Compound, Case, Functional, Remark, Result
(0001) face of beta-Si3N4 carrying 6.0 OH and 6.0 NH groups per square nanometer, "etch step (*N)2(*NH)SiF + HF(g) → (*N)(*NH)SiF2 + *NH (HF breaking the Si-N back bond (to *N)), periodic slab with a lateral area of 1.50 nm²", rev-vdW-DF2//r2SCAN+rVV10, "r2SCAN+rVV10 missed its lab check on barriers; the saddle may be that of another motion; the surface is metastable, as it has a lower form", E(TS) − E(adsorbed reactants) 1.19 eV; transition-state energy relative to the separated reactants 0.70 eV; reverse activation barrier 0.39 eV
OH-functionalized (0001) surface of 4H-SiC (one Si–OH bond per top Si atom), "etch step (*C)3Si(OH) + H2O(g) + H2O(g) → (*C)2Si(OH)2 + *CH + H2O(g) (H2O breaking the Si-C back bond, with a second H2O as the proton's relay), periodic slab with a lateral area of 0.98 nm²", r2SCAN+rVV10, this method missed its lab check on barriers; a higher saddle may lie on the way; on the hexagonally stacked one of this polytype's two terraces; the saddle covers only a later part of the step, E(TS) − E(adsorbed reactants) 4.71 eV; transition-state energy relative to the separated reactants 3.62 eV
Si0.5Ge0.5(100) with coadsorbed OH (on every dimer Si) and H (on every dimer Ge) in an alternating-side pattern along the row, "etch step (*Ge)2(*GeH)Si(OH) + HF(g) → (*Ge)2(*GeH)SiF + H2O(g) (HF replacing OH), at the silicon atom that originally has one 1.66 Å Si-O bond and 2.39, 2.39 and 2.46 Å Si-Ge bonds, losing the 1.66 Å bond, 1.22 nm² per cell", HSE06-D3(BJ)//r2SCAN+rVV10, r2SCAN+rVV10 missed its lab check on barriers; one random arrangement of the alloy, "E(TS) − E(adsorbed reactants) 1.20 eV; transition-state energy relative to the separated reactants 0.57 eV; Ea,rev (from adsorbed products) 1.35 eV"
a-Al2O3 (7.2 OH/nm²), "reaction O-H* + Hf(NO3)4 → O-Hf(NO3)3* + HNO3, lateral cell area: 1.11 nm²", r2SCAN+rVV10, this method missed its lab check on barriers; includes a surface proton's move; one patch of a glass that a learned potential made; other bonds change too; the slab has a lower form, "ETS − EIS, with the adsorbed state as initial state (IS) 1.10 eV"
silicon (111) surface with one Si–H bond per top-layer atom, "reaction Si-H* + SiH2(NEt2)2 → Si-SiH2(NEt2)* + HNEt2 (ligand exchange on a hydrogen-ended surface), periodic cell with a 1.15 nm² cross section", RPBE//r2SCAN+rVV10, not checked against measurements, "E(TS) − E(adsorbed reactants) 1.06 eV; transition-state energy relative to the separated reactants 1.58 eV; activation barrier for the reverse reaction, starting from the adsorbed products 0.68 eV; overall ΔE‡ including the desorption step (greatest rise from any state to any that follows it) 1.58 eV"
m-ZrO2(-111) fluorinated to 18.0 F per nm², "ligand transfer F* + AlCl(CH3)2 → Cl* + AlF(CH3)2, which hands Cl to a top Zr atom (originally bonded to 5 F and 3 O), lateral cell area of 1.33 nm²", HSE06-D3(BJ)//r2SCAN+rVV10, "r2SCAN+rVV10 missed its lab check on barriers; a higher saddle may lie on the way; the barrier may be largely the molecule's release from another site; the starting site has a lower form; the surface is metastable, as it has a lower form", forward activation barrier starting from the adsorbed reactant 0.87 eV; transition-state energy relative to the separated reactants -0.74 eV; reverse activation barrier relative to the adsorbed products 0.73 eV
"a-SiCN:H (21 at.% H, Si46N32C26H28)", "reaction Si-N + H2O → Si-OH + H-N of one molecule with one Si-N bond, at the bond with the lowest-energy activated complex found", r2SCAN on r2SCAN+rVV10 geometries, "barely checked against measurements; the glass is a bond-switching model; this glass's gap and easiest reactions may be those of defects; probably about 0.2 eV too low, to judge by coupled cluster on molecules", barrier to reaction from the molecule's energetically most favourable state beside the bond 0.45 eV
α-cristobalite SiO2(101) with 4.9 single silanols per nm², "reaction O-SiH3* + H → O-SiH2* + H2 (hydrogen abstraction by a radical; following O-H* + SiH3(NiPr2) → O-SiH3* + HNiPr2; the grafted Si is bonded to one O of the surface), 1.63 nm² cell", r2SCAN+rVV10, not checked against measurements, "E(TS) − E(adsorbed reactants) 0.00 eV; transition-state energy relative to the separated reactants -0.09 eV; activation barrier for the reverse reaction, starting from the adsorbed products 0.60 eV; overall ΔE‡ including the desorption step (greatest rise from any state to any that follows it) 0.08 eV"
bare Co(0001) surface, "reaction Ru(dmbd)(CO)3 → Ru(dmbd)(CO)2* + CO* (Ru(dmbd)(CO)3 = tricarbonyl(2,3-dimethylbutadiene)ruthenium), lateral cell area: 0.84 nm²", rev-vdW-DF2//r2SCAN+rVV10, r2SCAN+rVV10 missed its lab check on barriers, "ETS − EIS, with the adsorbed state as initial state (IS) 0.09 eV; transition-state energy relative to the separated reactants -2.46 eV"
H-covered Ge(111), "reaction PH3(g) + H* → PH2* + H2(g) (exchange with a surface group; the two bonds swap partners) at a surface Ge atom, 1.25 nm² slab cell", HSE06-D3(BJ)//r2SCAN+rVV10 with a CCSD(T) cluster correction, not checked against measurements, "surface reaction barrier from the adsorbed reactant, E_act 2.36 eV; transition-state energy relative to the separated reactants 2.16 eV; Ea,rev (from adsorbed products) 2.59 eV; Ea,overall incl. desorption (largest energy increase from any state to a later one) 2.36 eV"
MgSiO3 (amorphous), "reaction Si-O + H2O → Si-OH + H-O of one molecule with one Si-O bond, at one 1.71 Å bond selected for low product energy, attacked Si coordinated by 4 O, leaving O by 2 Si and 1 Mg, its other bonds at 112° and 112° to the breaking bond", rev-vdW-DF2 on r2SCAN+rVV10 geometries, "barely checked against measurements; a learned potential made the glass; other bonds change too; probably about 0.2 eV too low, to judge by coupled cluster on molecules; the search is unsure in glasses with a metal; includes the molecule's move from another atom, where it may react more easily", barrier to reaction from the molecule's energetically most favourable state beside the bond 2.19 eV
"fluorinated wurtzite ZnO(0001), with 5.6 bridging F per nm²", "etch step *ZnF + HF(g) → *ZnF-F + H (on 1 O) (HF splitting its H-F bond), at a site with one O that starts bonded to Zn at 1.93, Zn at 1.93, Zn at 1.93 and Zn at 1.98 Å, 1.08 nm² cell", rev-vdW-DF2//r2SCAN+rVV10, not checked against measurements; a barrierless path may exist; the polar slab has an unscreened field, E(TS) − E(adsorbed reactants) 1.27 eV; transition-state energy relative to the separated reactants 0.36 eV; reverse activation barrier 0.50 eV
pristine GaAs(110) surface, "etch step Cl2(g) → Cl (on 1 As) + Cl (on 1 Ga) (Cl2 breaking its Cl-Cl bond), lateral cell area of 1.35 nm²", HSE06-D3(BJ)//r2SCAN+rVV10, not checked against measurements; a barrierless path may exist, "activation energy from the initial state 0.08 eV; transition-state energy relative to the separated reactants -0.43 eV; reverse activation barrier, Ea,rev 2.48 eV"
Re(0001) + 1.0 F nm⁻² (terrace), "etch step *ReF + *F → ReF2(g) (the Re is an adatom, and takes F from the terrace), lateral cell area of 1.05 nm²", rev-vdW-DF2//r2SCAN+rVV10, not checked against measurements; a higher saddle may lie on the way, activation energy Ea 0.58 eV; reverse activation barrier relative to the adsorbed products 0.71 eV
hydroxylated monoclinic HfO2(001) with 7.6 bridging OH/nm², "reaction O-H* + O-HfCl3* → (O)2HfCl2* + HCl (later ligand exchange; following O-H* + HfCl4 → O-HfCl3* + HCl; the grafted Hf is bonded to two O and one OH of the surface; one surface proton has also moved), 1.06 nm² slab cell", HSE06-D3(BJ)//r2SCAN+rVV10, r2SCAN+rVV10 missed its lab check on barriers; may be largely strain; the saddle may be that of another motion, "reaction barrier 1.49 eV; reverse barrier from an intermediate 0.79 eV; Ea,overall incl. desorption (largest energy increase from any state to a later one) 1.88 eV"
bare W(110) surface, "reaction triazole → C2H3N3* (with its ring open; triazole = 1,2,4-triazole), lateral cell area: 1.13 nm²", RPBE//r2SCAN+rVV10, r2SCAN+rVV10 missed its lab check on barriers, "ETS − EIS, with the adsorbed state as initial state (IS) 0.36 eV; transition-state energy relative to the separated reactants -0.47 eV"
GaN(0001):H, "reaction NH2(g) + H* → NH3(g) (abstraction by a radical) at a surface Ga atom, 75% H coverage of the top-layer atoms, lateral cell area 1.05 nm²", RPBE//r2SCAN+rVV10, r2SCAN+rVV10 missed its lab check on barriers, "surface reaction barrier from the adsorbed reactant, E_act 0.01 eV; transition-state energy relative to the separated reactants -1.16 eV; Ea,rev (from adsorbed products) 1.47 eV; Ea,overall incl. desorption (largest energy increase from any state to a later one) 1.19 eV"
otherwise clean GaP(001)-2×4 with mixed dimers, "reaction C2H5* → H* + C2H4(g) (β-hydride elimination; the group's β H atom goes to a surface P atom that is bonded to its site) at the two atoms of one dimer (Ga-C2H5 and bare P), 2.36 nm² cell", rev-vdW-DF2//r2SCAN+rVV10, not checked against measurements, "reaction barrier 1.09 eV; Ea,rev (from adsorbed products) 0.28 eV; Ea,overall incl. desorption (largest energy increase from any state to a later one) 1.09 eV"
bare Cu(111) surface, "reaction IiPr → C9H15N2* + H* (by C-H scission; IiPr = 1,3-diisopropylimidazol-2-ylidene), lateral cell area: 1.48 nm²", optB88-vdW//r2SCAN+rVV10, r2SCAN+rVV10 missed its lab check on barriers, "ETS − EIS, with the adsorbed state as initial state (IS) 1.57 eV; transition-state energy relative to the separated reactants -0.54 eV"
bare Ru(0001) surface, "reaction Cu(acac)2 → Cu(acac)* + acac* (dissociative adsorption), 1.01 nm² slab cell", RPBE//r2SCAN+rVV10, r2SCAN+rVV10 missed its lab check on barriers; a higher saddle may lie on the way; a lower path may exist; crowded by its periodic images; the saddle covers only a later part of the step; the saddle covers only part of the step, "activation energy from the start of the reaction path 0.16 eV; transition-state energy relative to the separated reactants 0.99 eV; barrier for the reverse reaction 0.45 eV; maximum uphill energy along the reaction pathway, from any state to any later one 0.99 eV"
amorphous MoO3 with 4.1 OH per nm² (a model of molybdenum's native oxide), "reaction OH* + BuSH → SBu* + H2O (BuSH = butanethiol), 1.46 nm² cell", HSE06-D3(BJ)//r2SCAN+rVV10, r2SCAN+rVV10 missed its lab check on barriers; one patch of a glass that a learned potential made, "ETS − EIS, with the adsorbed state as initial state (IS) 0.79 eV; transition-state energy relative to the separated reactants -0.04 eV"
ZnF2 (110), "ligand transfer F* + Si(CH3)4 → CH3* + SiF(CH3)3, which hands CH3 to a top Zn atom (originally bonded to 5 F), lateral cell area of 1.65 nm²", ωB97M-V//r2SCAN+rVV10, r2SCAN+rVV10 missed its lab check on barriers, "forward activation barrier starting from the adsorbed reactant 1.75 eV; transition-state energy relative to the separated reactants 0.84 eV; reverse activation barrier relative to the adsorbed products 1.33 eV; Ea,overall (largest rise from any state to a later one, incl. desorption) 1.75 eV"
Si4O5N2 (amorphous), "reaction Si-N + H2O → Si-OH + H-N of one molecule with one Si-N bond, for one typical Si–N bond of length 1.73 Å, Si bound to 2 O and 2 N, departing N bound to 3 Si, Si–N–Si angles of 107° and 129° to this bond", r2SCAN on r2SCAN+rVV10 geometries, "barely checked against measurements; a learned potential made the glass; other bonds change too; probably about 0.2 eV too low, to judge by coupled cluster on molecules; includes the molecule's move from another atom, where it may react more easily; the attacked bond doesn't fully break", barrier to reaction from the molecule's energetically most favourable state beside the bond 1.90 eV
otherwise clean Si(001)-(2×1) with one Sn substituent in the nearest equivalent top site unbonded to the site, "reaction H* + H* → H2(g) (recombinative desorption) at the two atoms of one dimer (Si-H and Si-H), 2.36 nm² slab cell", rev-vdW-DF2//r2SCAN+rVV10, r2SCAN+rVV10 missed its lab check on barriers, "reaction barrier 2.30 eV; Ea,rev (from adsorbed products) 0.61 eV"